Simulation summary

At the r2SCAN+rVV10 level, the reaction SiH2Cl2(g) → SiHCl2* + H* (dissociative adsorption; SiHCl2 goes to the Ge atom and H to the Si atom) at two bonded surface atoms (bare Si and bare Ge) on H-covered Si(110) surface, apart from the reacting sites (periodic surface cell, 1.25 nm²) shows a d(Si–Ge) at the TS (bond formed) of 2.85 angstrom, a d(H–Si) at the TS (bond formed) of 1.61 angstrom, a transition-state interatomic distance of the Si–H bond broken in the reaction of 1.74 angstrom and a lower bound on the imaginary frequency of the transition state of 96 cm⁻¹. According to r2SCAN+rVV10, the reaction Si3H8(g) + H* → Si2H5* + SiH4(g) (exchange with a surface group; the molecule's Si atom gives one of its own H atoms to the leaving group, and takes the surface's) at a surface Ge atom on Ge(111)-H surface (periodic surface cell, 1.25 nm²) has a d(Si–Ge) at the TS (bond formed) of 3.49 angstrom, a distance between Si and H at the transition state, the shorter of two bonds the reaction forms of 1.63 angstrom, a distance between Si and H at the transition state, the longer of two bonds the reaction forms of 2.17 angstrom, a R(Si-Si) in the transition-state geometry, bond broken of 2.76 angstrom, a transition-state interatomic distance of the Si–H bond broken in the reaction of 1.66 angstrom and a transition-state interatomic distance of the Ge–H bond broken in the reaction of 1.57 angstrom.